Cs₂BaCd₂S₄ (space group #12) by PET-OMAD-S (machine-learned potential) → enthalpy of formation -1.20 eV/atom
BaLaZr₂N₅ (space group #123) by r2SCAN+rVV10 → DOS within ~0.4 eV of EF 0.567 states/eV per atom